| formula | system | theory | remark | radial distance R of the 4 nearest As atoms from W [Å] |
|---|---|---|---|---|
| cubic GaAs | W_Ga defect, charge state q = 0, spin S = 1/2 | HSE06 | from a small supercell, whose images affect the defect strongly | 2.44 |